r2SCAN run on ScNi2Ga (Fm-3m) finished: theoretical density = 7.18 g/cm^3, E_hull (compound itself excluded from the hull) = 26 meV per atom, crystal binding energy relative to isolated atoms = 4.60 eV/atom, electronic DOS g(EF) = 0.57 per eV per atom
r2SCAN run on ilmenite-type ZnSiO3 (R-3) finished: heat of formation = -2.38 eV/atom; vs experimental value: ZnSiO3 (phase not stated): formation enthalpy -1262 kJ/mol
r2SCAN+rVV10 run on hexagonal BaMo3Te3 (P6_3/m) finished: theoretical density = 7.39 g/cm^3, E_hull (compound itself excluded from the hull) = 52 meV per atom, crystal binding energy relative to isolated atoms = 4.69 eV/atom
r2SCAN+U run on YCoO3 (R-3c), no spin finished: theoretical density = 6.41 g/cm^3
r2SCAN run on monoclinic GeSi2O6 (C2) finished: B0 = 42 GPa
r2SCAN run on defect pyrochlore NaSbO3 finished: B0 = 128 GPa
time-dependent LDA run on orthorhombic MgCl2 (Pnma) finished: position of the main maximum of −Im(1/ε) in TD-DFT = 20.1 eV
HSE06 with spin-orbit coupling run on monoclinic SrLaSn2As (P2_1/m) finished: HSE06 band gap including spin–orbit coupling = 0.00 eV, signed inversion gap at the HSE06 level (positive if normal, negative if inverted) = -0.11 eV, topological bandgap Eg,topo (HSE06) = 0.00 eV